Calculated properties

Formula	Symmetry	Functional	Refractive index at long wavelengths	Electronic permittivity	Refractive index at 589 nm	Birefringence at long wavelengths	Birefringence at 589 nm	Onset of direct absorption at 1 per μm [eV]
BrPo	C2/m, no. 12	r2SCAN shifted to the HSE06 gap+SOC	3.56	12.6	3.61	1.148	1.500	1.00